Calculated properties

crystal	system	theory	lowest Hirshfeld spin population on one Cl atom	highest Hirshfeld spin population on one Cl atom
gaseous Mo(CF3)Cl5⁻	doublet, anion of: pentachloro(trifluoromethyl)molybdenum	ωB97X-D3(BJ)	0.00	0.06